First-principles data

isolated slab with 8 metal-atom layers built from bulk P21/c Hf₀.₅Zr₀.₅O₂ in the (-111) orientation, Hf and Zr on alternate atomic planes, top and bottom surfaces each with 4 × (2 F in place of one O) per 44 Å² cell | r2SCAN+rVV10 (remark: not checked against measurements) | change from the bulk in the spacing between cation layers 1 and 2 (counted from the surface, mean of both faces) 5.0 % | change from the bulk in the spacing between cation layers 2 and 3 (counted from the surface, mean of both faces) 0.1 % | change from the bulk in the spacing between cation layers 3 and 4 (counted from the surface, mean of both faces) 0.1 % | change from the bulk in the spacing between cation layers 4 and 5 (counted from the surface, mean of both faces) 0.0 %
free-standing (110) slab of zinc blende (F-43m) GaN, 10 cation layers thick, indexed using lattice parameters 4.5, 4.5 and 4.5 Å, 2×2 simulation cell, 6 H₂O per 57 Å² added to each of the two surfaces | r2SCAN+rVV10 (remark: not checked against measurements) | change from the bulk in the spacing between cation layers 1 and 2 (counted from the surface, mean of both faces) 5.3 % | change from the bulk in the spacing between cation layers 2 and 3 (counted from the surface, mean of both faces) -2.6 % | change from the bulk in the spacing between cation layers 3 and 4 (counted from the surface, mean of both faces) 1.1 % | change from the bulk in the spacing between cation layers 4 and 5 (counted from the surface, mean of both faces) -0.8 % | change from the bulk in the spacing between cation layers 5 and 6 (counted from the surface, mean of both faces) 0.5 %
a free-standing (110) film of 4 cation layers cut from rutile (P42/mnm) GeO2, 2×1 cell, with 1 × (O replaced by 2 Cl) on each face per 36 Å² cell | r2SCAN+rVV10 (remark: not checked against measurements) | change from the bulk in the spacing between cation layers 1 and 2 (counted from the surface, mean of both faces) 1.6 % | change from the bulk in the spacing between cation layers 2 and 3 (counted from the surface, mean of both faces) 0.2 %